When a (11-20)-oriented surface of ZrFeSb (P6_3mc, No. 186) (4.3 Å thick film) is calculated with MACE-MPA-0 (machine-learned potential), the surface energy is 1.31 J/m2.
When a (010)-oriented surface of VGaO3 (Cmcm, No. 63) (6.0 Å thick film) is calculated with DFT-HSE06 (remark: not the ground state), the surface energy is 0.63 J/m2.
We ran DFT-HSE06 on a (010)-oriented surface of FeGeOS (P2_12_12_1, No. 19) (7.2 Å thick film) (remark: doubtful: it includes the strain energy of another functional's geometry) and found that its surface energy is 0.14 J/m2.
We ran DFT (LDA) on the (010) surface of PbCdSnTe3 (Imm2) (9.4 Å film) (remark: doubtful: it includes the strain energy of another functional's geometry) and found that its surface energy is 0.31 J/m2.
When a (110)-oriented surface of TaRuO4 (I4_1md, No. 109) (9.6 Å thick film) is calculated with DFT (LDA) (remark: doubtful: it includes the strain energy of another functional's geometry), the surface energy is 1.85 J/m2.
When a (10-11)-oriented surface of SrSn2Ge2 (P-3m1, No. 164) (10.6 Å thick film) is calculated with r2SCAN+rVV10 (remark: doubtful: it includes the strain energy of another functional's geometry), the surface energy is 0.59 J/m2.
We ran DFT (LDA) on a (101)-oriented surface of MgZr5Zn4 (P4/mmm, No. 123) (13.0 Å thick film) (remark: doubtful: it includes the strain energy of another functional's geometry) and found that its surface energy is 1.89 J/m2.
We ran DFT-r2SCAN on a (100)-oriented surface of TiFe2Al5 (I4/mmm, No. 139) (9.8 Å thick film) and found that its surface energy is 1.81 J/m2.
When a (010)-oriented surface of ScAsTe (Pnma, No. 62) (5.8 Å thick film) is calculated with MS1 (remark: doubtful: it includes the strain energy of another functional's geometry), the surface energy is 0.95 J/m2.
When the (010) surface of AuAg3 (Cmcm) (9.9 Å film) is calculated with DFT-PBEsol, the surface energy is 1.01 J/m2.
When a (0001)-oriented surface of EuHg3 (P6_3/mmc, No. 194) (7.6 Å thick film) is calculated with DFT-HSE06 (remark: not the ground state; doubtful: it includes the strain energy of another functional's geometry), the surface energy is 0.44 J/m2.
When a (11-20)-oriented surface of FeCo3 (R-3m, No. 166) (7.4 Å thick film) is calculated with SevenNet-0 (machine-learned potential), the surface energy is 2.35 J/m2.
We ran SevenNet-0 (machine-learned potential) on a (11-20)-oriented surface of Mg3N2 (magnesium nitride) (R-3c, No. 167) (5.4 Å thick film) and found that its surface energy is 1.30 J/m2.
We ran PET-OMat-S (machine-learned potential) on the (110) surface of Co4ZnGa3 (P4/mmm) (6.0 Å film) and found that its surface energy is 1.52 J/m2.
When the (100) surface of Ti3InN (C2/m) (13.3 Å film) is calculated with PET-OMAD-S (machine-learned potential), the surface energy is 1.59 J/m2.
When the (110) surface of Ti4VGa5 (P4/mmm) (7.7 Å film) is calculated with r2SCAN+D3(BJ)-ATM (remark: doubtful: it includes the strain energy of another functional's geometry), the surface energy is 1.83 J/m2.
When a (010)-oriented surface of AgCuO2 (P2_1/c, No. 14) (6.5 Å thick film) is calculated with DFT-r2SCAN, the surface energy is 1.40 J/m2.
When a (100)-oriented surface of In2AlN2As (Imm2, No. 44) (9.2 Å thick film) is calculated with SOGGA (remark: doubtful: it includes the strain energy of another functional's geometry), the surface energy is 0.98 J/m2.
We ran MEAM (force field) on a (0001)-oriented surface of Mn2Fe4Ni (R-3m, No. 166) (13.9 Å thick film) and found that its surface energy is 2.09 J/m2.
When a (100)-oriented surface of Zn4O3S (I-42m, No. 121) (9.6 Å thick film) is calculated with DFT-PBEsol, the surface energy is 1.60 J/m2.
We ran HISS on the (0001) surface of CuAl4 (R-3m) (11.1 Å film) (remark: doubtful: it includes the strain energy of another functional's geometry) and found that its surface energy is 0.79 J/m2.
We ran HISS on the (101) surface of Pt4NiAg (P4/mmm) (8.0 Å film) (remark: doubtful: it includes the strain energy of another functional's geometry) and found that its surface energy is 1.61 J/m2.
When a (010)-oriented surface of Mo2N3 (Cm, No. 8) (12.8 Å thick film) is calculated with MACE-MPA-0 (machine-learned potential), the surface energy is 1.59 J/m2.
We ran DFT-PBEsol on a (11-20)-oriented surface of SnGe3 (R-3, No. 148) (10.3 Å thick film) and found that its surface energy is 0.63 J/m2.
When a (110)-oriented surface of ZrTiPd2 (P4/mmm, No. 123) (10.8 Å thick film) is calculated with DFT-HSE06 (remark: doubtful: it includes the strain energy of another functional's geometry), the surface energy is 1.59 J/m2.
When the (101) surface of Ti4CoGe3 (I4/mcm) (6.6 Å film) is calculated with r2SCAN+rVV10 (remark: doubtful: it includes the strain energy of another functional's geometry), the surface energy is 2.11 J/m2.
When a (10-10)-oriented surface of Sr2Ni3 (P-3m1, No. 164) (14.0 Å thick film) is calculated with DFT-HSE06 (remark: doubtful: it includes the strain energy of another functional's geometry), the surface energy is 1.02 J/m2.
When a (11-20)-oriented surface of ScHf2Zr4 (R-3m, No. 166) (7.9 Å thick film) is calculated with DFT-r2SCAN, the surface energy is 1.74 J/m2.
We ran HISS on a (11-20)-oriented surface of MgHf2C (R3m, No. 160) (8.1 Å thick film) (remark: doubtful: it includes the strain energy of another functional's geometry) and found that its surface energy is 2.16 J/m2.
When a (100)-oriented surface of RbNa2TaSe4 (I-42m, No. 121) (3.8 Å thick film) is calculated with PET-MAD-S 1.6 (machine-learned potential), the surface energy is 0.27 J/m2.
When the (110) surface of Hf2Nb3TiC6 (C2/m) (9.0 Å film) is calculated with N12 (remark: doubtful: it includes the strain energy of another functional's geometry), the surface energy is 2.59 J/m2.
We ran r2SCAN+D3(BJ)-ATM on a (100)-oriented surface of TiPd2Sn (I4/mmm, No. 139) (4.3 Å thick film) and found that its surface energy is 1.63 J/m2.